compound; space group; case; theory; result
WMo2; Fd-3m; -; optB86b-vdW; density of states N(E) averaged over approximately E_F ± 0.2 eV 1.288 states/eV per atom
intermetallic ScW; P4/nmm; -; hybrid DFT (HSE06); "density of states N(E) averaged over approximately E_F ± 0.2 eV 0.598 states/eV per atom; average v_F 3.775 10⁵ m/s"
Co2NiAl3; C2/m; -; BEEF-vdW; "density of states N(E) averaged over approximately E_F ± 0.2 eV 0.485 states/eV per atom; isotropic shear modulus μ (Hill approximation) 86.13 GPa; Hill-averaged Young's modulus 217.9 GPa; isotropic Poisson ratio (VRH) 0.265; longitudinal wave velocity of the polycrystalline aggregate 6.803 km s⁻¹; isotropic aggregate V_S 3.847 km s⁻¹"
HfTiWPd; P4mm; -; AM05+SOC; "density of states N(E) averaged over approximately E_F ± 0.2 eV 0.717 states/eV per atom; average v_F 3.700 10⁵ m/s"
BaSrCa2Zn; P4/mmm; -; rMS-RPBEl; density of states N(E) averaged over approximately E_F ± 0.2 eV 1.341 states/eV per atom
Ga2AlAsSb2; P3m1; -; LAK; density of states N(E) averaged over approximately E_F ± 0.2 eV 0.021 states/eV per atom
RhCu2Al; P4/mmm; -; r2SCAN+SOC; "density of states N(E) averaged over approximately E_F ± 0.2 eV 0.232 states/eV per atom; average v_F 6.739 10⁵ m/s"
ordered In0.6Al0.4P0.8Sb0.2; R3m; on the lattice of In3Ga2P4Sb; SCAN+rVV10; density of states N(E) averaged over approximately E_F ± 0.2 eV 0.053 states/eV per atom